Simulation summary

1. AsGaInP (P-4m2, tetragonal), +1.5% biaxial strain in the (001) plane: GW (G₀W₀@PBE) calculated direct band gap 0.924 eV
2. Al2N3Sc (P3m1, trigonal), +4.5% uniaxial strain along [1-100]: PBEsol static dielectric constant ε_0 11.3